Simulation summary

Within TM, tetragonal Sc$_3$Pd$_2$Cu (P4/mmm, No. 123) (remark: doubtful: it includes the strain energy of another functional's geometry) is found to have a formation energy of -0.6 eV/atom.

A Zn dopant on a Cu site (Zn$_{\mathrm{Cu}}$) in trigonal BaMgCu$_2$Si$_2$ (P$\bar{3}$m1, No. 164) (12.5% Zn substitution) was studied in PBEsol, where its density of states within about 0.4 eV of the Fermi level equals 0.425 states/eV per atom.

The (111) surface of SmTl3 (Pm-3m) (5.5 Å film) was studied in PBEsol, where its work function equals 3.5 eV.

The (010) surface of monoclinic ordered In$_{0.5}$Al$_{0.5}$Se (Cc, No. 9) (4.3-Å-thick slab) was studied in HSE06, where its computed band gap equals 2.3 eV.

Within r²SCAN, a neutral Sc-on-Mg antisite (Sc$_{\mathrm{Mg}}$) in tetragonal MgScPd$_6$ (P4/mmm, No. 123) (32-atom simulation cell) is found to have a density of states within about 0.4 eV of the Fermi level of 0.736 states/eV per atom.

orthorhombic AgSeSTaO$_7$ (Ama2, No. 40) was studied in rev-vdW-DF2, where its energy of mixing from AgSe2TaO7 and AgS2TaO7 in the Cmcm structure equals 3.194 meV/atom.

A neutral rubidium monovacancy in rhombohedral Cu1 K4 Rb1 Sb2 (R3̄m, #166) (32-atom cell) was studied in r²SCAN, where its net spin moment of the cell equals 1 μB and its largest spin moment on one atom equals 0.040 μB.

Within r²SCAN, Sn3PbHgSe5 (Cm) (remark: doubtful: the cells may differ in a second way, such as a distortion that only some of them made, so their differences needn't come from the stated change) is found to have a mean distance to the nearest neighbour of 2.847 Å, a lattice constant a of 14.20 Å, a β of the conventional cell of 117.5 ° and a mean distance from Sn to its 6 nearest neighbours of 3.016 Å.

The (101) surface of tetragonal V$_5$MnRu$_4$ (P4/mmm, No. 123) (11.5-Å-thick slab) was studied in HSE12s, where its density of states within about 0.2 eV of the Fermi level equals 0.503 states/eV per atom.

monoclinic CrP$_2$ (chromium diphosphide) (C2/m, No. 12) was studied in PBEsol, where its volume equals 12 Å³/atom.

Within PBEsol, a (110)-oriented film of TiPt (~8 Å thick, outermost Pt replaced by Au) is found to have a density of states within about 0.2 eV of the Fermi level of 1.129 states/eV per atom.

A Sb dopant on a Sn site (Sb$_{\mathrm{Sn}}$) in tetragonal Ag$_5$InSn (P4/mmm, No. 123) (1/4 substitution) was studied in PBEsol (remark: doubtful), where its substitution energy equals 0.0 eV.